Simulation summary

formula  symmetry  case  functional  remark  ²⁹Si principal hyperfine coupling constant (smallest in magnitude) [MHz]  middle principal silicon-29 HFC value by magnitude [MHz]  silicon-29 hyperfine interaction along the principal axis of strongest coupling [MHz]
4H-SiC  -  cobalt in an interstitial position, 4H polytype, charge 0, spin 1/2, about Cs symmetry, nucleus: Si with 4 C at 1.87 to 1.99 Å and 1 Co at 2.22 Å, 2.22 Å from the atom with the most spin, mean of 2 alike  HSE06  this charge is never the stable one; the isotropic part lacks core polarization  -4.20  8.74  9.36
beta-Si3N4  -  boron-for-silicon substitution, charge 0, spin 1/2, about Cs symmetry, nucleus: Si with 4 N at 1.73 to 1.75 Å, 4.13 Å from the atom with the most spin, mean of 2 alike  HSE06  the isotropic part lacks core polarization  0.76  1.36  1.48
Si2N2O  Cmc21  Al on Si's site next to interstitial H, charge +1, spin 1/2, about C1 symmetry, nucleus: Si with 1 O at 1.60 Å and 3 N at 1.70 to 1.77 Å, 1.77 Å from the atom with the most spin  HSE06  the isotropic part lacks core polarization  23.8  24.3  24.6
low quartz (SiO2)  -  tin-for-silicon substitution neighboring fluorine in an interstitial position, charge 0, spin 1/2, about C1 symmetry, nucleus: Si with 4 O at 1.60 to 1.62 Å, 3.81 Å from the atom with the most spin  HSE06  HSE06, which gave the structure, may spread the hole too far; the isotropic part lacks core polarization  -0.41  0.63  0.79
Si-I  -  substitutional silver, charge -2, spin 1/2, about C1 symmetry, nucleus: Si with 3 Si at 2.32 to 2.36 Å and 1 Ag at 2.44 Å, with the most spin  HSE06  the isotropic part lacks core polarization  -173  -174  -266
zinc blende SiGe  -  copper-for-silicon substitution, an ordered alloy, charge 0, spin 1/2, about Cs symmetry, nucleus: Si with 4 Ge at 2.40 to 2.41 Å, 5.99 Å from the atom with the most spin  HSE06  not the lowest state that a search found; not HSE06's ground state; probably depends on the cell's size; a mean over unlike nuclei or directions; sensitive to the k-mesh; rough, as it's sensitive to the k-mesh; the isotropic part lacks core polarization  -15.1  -15.9  -32.7
zircon-type HfSiO4  -  oxygen divacancy, charge -3, spin 1/2, about C1 symmetry, nucleus: Si with 4 O at 1.59 to 1.64 Å, 3.21 Å from the atom with the most spin  HSE06  the isotropic part lacks core polarization  -19.6  -19.9  -23.6
HfZrO4  Pc  silicon-for-hafnium substitution, polar orthorhombic phase, Hf and Zr in alternate (001) planes, charge -1, spin 1/2, about C1 symmetry, nucleus: Si with 3 O at 1.67 to 1.70 Å, part of the defect and with the most spin  HSE06  the isotropic part lacks core polarization  -1646  -1648  -1824